Computed values

crystal & system & method & remark & result \\
\hline
amorphous Ga-Zn oxide (Ga:Zn = 1:2) & Zn atom (bonded to 4 O at 1.92 to 2.06 Å), defect-free, quenched sample 6 & r2SCAN with semicore states & such values missed their lab check; a learned potential made the glass & quadrupole coupling C_Q of ⁶⁷Zn 19.5 MHz \\
amorphous In-Zn oxide (In:Zn = 1:5) & Zn atom (bonded to 4 O; 3.60 Å from the defect) at an O vacancy holding two H (charge 0; as two H on metals; the missing O was bonded to 2 In and 2 Zn; nearest metals Zn at 1.9 Å, In at 2.2 Å, In at 2.5 Å, Zn at 2.7 Å and Zn at 3.6 Å) & DFT (r2SCAN) & such values missed their lab check; a learned potential made the glass & quadrupole coupling C_Q of ⁶⁷Zn 13.3 MHz; field-gradient asymmetry η 0.38 \\
amorphous In-Zn mixed oxide with a molar In-to-Zn ratio of 1:1 & Zn atom (bonded to 4 O; 3.57 Å from the defect) at an O vacancy with one H 3.6 Å away (charge -1; as H on metal; the missing O was bonded to 1 In and 3 Zn; the metals nearest to the vacant site are In at 2.0 Å, Zn at 2.1 Å, In at 2.4 Å, In at 2.6 Å and Zn at 3.1 Å) & DFT (r2SCAN) & such values missed their lab check; a learned potential made the glass; it may ionize in a larger cell; metals trap two of the electrons, and in HSE06 such forms are almost never as stable as charge +1 & quadrupole coupling C_Q of ⁶⁷Zn -18.2 MHz; field-gradient asymmetry η 0.59 \\
amorphous Ga-Zn mixed oxide with a molar Ga-to-Zn ratio of 1:5 & Zn atom (bonded to 4 O; 3.28 Å from the defect) at interstitial H (charge +1; as a hydroxyl; nearest metals Zn at 2.3 Å, Zn at 2.4 Å, Zn at 2.4 Å, Ga at 2.6 Å and Zn at 3.1 Å) & LAK on r2SCAN geometries & such values missed their lab check; a learned potential made the glass; includes a lasting rearrangement of the glass & quadrupole coupling C_Q of ⁶⁷Zn -6.0 MHz \\
amorphous In-Zn mixed oxide with a molar In-to-Zn ratio of 1:2 & Zn atom (bonded to 4 O; 2.89 Å from the defect) at interstitial H (charge -1; as a hydroxyl; nearest metals Zn at 2.5 Å, Zn at 2.6 Å, Zn at 2.7 Å, Zn at 2.8 Å and Zn at 2.9 Å) & LAK on r2SCAN geometries & such values missed their lab check; a learned potential made the glass; it may ionize in a larger cell; metals trap two of the electrons, and in HSE06 such forms are almost never as stable as charge +1; includes a lasting rearrangement of the glass & quadrupole coupling C_Q of ⁶⁷Zn 23.5 MHz \\
amorphous In-Zn mixed oxide with a molar In-to-Zn ratio of 1:3 & Zn atom (bonded to 4 O; 2.50 Å from the defect) at an O vacancy with one H 3.5 Å away (charge -1; as H on metal; the missing O was bonded to 1 In and 3 Zn; the metals nearest to the vacant site are Zn at 1.5 Å, Zn at 2.0 Å, Zn at 2.1 Å, In at 2.1 Å and In at 3.5 Å) & DFT (r2SCAN) & such values missed their lab check; a learned potential made the glass; it may ionize in a larger cell; metals trap two of the electrons, and in HSE06 such forms are almost never as stable as charge +1; the sign means little, as η is near 1 & quadrupole coupling C_Q of ⁶⁷Zn 19.7 MHz; field-gradient asymmetry η 0.91 \\
amorphous Ga-Zn mixed oxide with a molar Ga-to-Zn ratio of 1:1 & Zn atom (bonded to 4 O; 3.50 Å from the defect) at interstitial H (charge +1; as a hydroxyl; nearest metals Ga at 2.4 Å, Zn at 2.5 Å, Ga at 2.6 Å, Zn at 3.1 Å and Zn at 3.1 Å) & DFT (r2SCAN) & such values missed their lab check; a learned potential made the glass; includes a lasting rearrangement of the glass; the sign means little, as η is near 1 & quadrupole coupling C_Q of ⁶⁷Zn -19.2 MHz; field-gradient asymmetry η 0.99 \\
amorphous 1:2:1 indium-gallium-zinc oxide & Zn atom (bonded to 4 O; 3.48 Å from the defect) at interstitial H (charge -1; as H on metal; nearest metals Zn at 1.6 Å, Zn at 1.8 Å, Zn at 2.9 Å, In at 3.3 Å and Ga at 3.5 Å) & HSE06 on r2SCAN geometries & such values missed their lab check; a learned potential made the glass; usually not the lowest form at this charge; includes a lasting rearrangement of the glass & quadrupole coupling C_Q of ⁶⁷Zn 21.9 MHz \\
amorphous 2:1:3 indium-gallium-zinc oxide & Zn atom (bonded to 4 O at 1.99 to 2.02 Å), quenched sample no. 7, free of defects & LAK on r2SCAN geometries & such values missed their lab check; a learned potential made the glass & quadrupole coupling C_Q of ⁶⁷Zn 19.2 MHz \\
amorphous 1:3:6 indium-gallium-zinc oxide & Zn atom (bonded to 4 O at 1.89 to 2.06 Å), quenched sample no. 7, free of defects & LAK on r2SCAN geometries & such values missed their lab check; a learned potential made the glass & quadrupole coupling C_Q of ⁶⁷Zn 28.0 MHz \\